Computed values

Compound; Symmetry; System; Functional; Remark; Result
tetragonal Fr₂MnCl₄; #139; -; OFR2; -; maximum local spin moment 4.454 μB
orthorhombic Sr₄FePtO₈; #65; -; HSE; -; maximum local spin moment 3.584 μB
cubic HfVF₆; #225; substitutional Ti on the vanadium site (Ti_V), sublattice concentration 1/4; HSE; doubtful; maximum local spin moment 2.715 μB
(100) monoclinic MnBiS₂Br surface; #12; 18.7 Å thick film; LDA; not the ground state; maximum local spin moment 4.545 μB
(11-20) rhombohedral GdCuO₂ surface; #166; 5.4 Å thick film; HSE; -; maximum local spin moment 6.929 μB
(10-10) trigonal Cs₂LiCrBr₆ surface; #164; 19.3 Å thick film; HSE; -; maximum local spin moment 2.964 μB
rhombohedral MgMn₂SnO₆; #146; -; GGA-PBEsol; -; maximum local spin moment 3.719 μB
cubic Rb₂CaCdF₆; #225; neutral Cd vacancy (V_Cd), 40 atoms per supercell; r²SCAN; -; maximum local spin moment 0.159 μB
(010) monoclinic FeBi₂SnO₆ surface; #14; 6.0 Å thick film; HSE12s; -; maximum local spin moment 3.559 μB
CsRbMgMnF6; Pmmm; -; rSCAN; -; maximum local spin moment 4.619 μB
orthorhombic Sr₃VN₃; #63; neutral N vacancy (Vac_N) (site 1 of 2), 28 atoms per supercell; r²SCAN; doubtful: differences from other cells or methods may come from unequal k-meshes, smearings or other settings; maximum local spin moment 0.728 μB
monoclinic V₂Pt₃Se₅Te₅; #8; freestanding sheet, layer count 1; HISS; -; maximum local spin moment 1.510 μB
(001) monoclinic TiVO₄ surface; #12; 12.3 Å thick film; MVS; -; maximum local spin moment 0.969 μB
GdTaO4; P2/c; -; HSE; -; maximum local spin moment 6.843 μB
tetragonal Ag₂HgGeTe₄; #82; substitutional Co on the Ag site (Co_Ag) (site 1 of 2), sublattice concentration 1/8; PBEsol+SOC; -; "maximum local spin moment 1.704 μB; maximum on-site orbital magnetic moment (absolute value) 0.309 μB"
Hf2VSnS8; P2/m; -; r²SCAN; -; maximum local spin moment 1.089 μB
Ni₂PtF₈; -; (001) surface slab, around 8 Å in thickness, indices relative to the ordered structure's axes, outermost F exchanged for Cl; AM05; -; maximum local spin moment 1.670 μB
FeAg2CuO4; P2/m; -; N12; doubtful: the moment doesn't fit the electron count, so bands are partly filled on this k-mesh; maximum local spin moment 1.403 μB
trigonal KNiIrCl₆; #149; -; r²SCAN; -; maximum local spin moment 1.583 μB
monoclinic ordered Zr₀.₅Ti₀.₅Ge₂O₆; #5; neutral Ti self-interstitial (Tiᵢ), 36 atoms per supercell; GGA-PBEsol; -; maximum local spin moment 0.562 μB
monoclinic Cs₄IrO₄; #12; -; HSE; doubtful: the run may have ended in a false, metastable or unconverged electronic or spin state; maximum local spin moment 0.492 μB
Cs2MnBr6; -; (111) film, about 12 Å thick (on the ordered crystal's own axes); N12-SX; -; maximum local spin moment 2.904 μB
MnAs2F12; P-1; sheet, 2 layers; r²SCAN; -; maximum local spin moment 4.446 μB
tetragonal ordered CrTa₀.₅Nb₀.₅F₆; #139; -; r²SCAN; -; maximum local spin moment 3.213 μB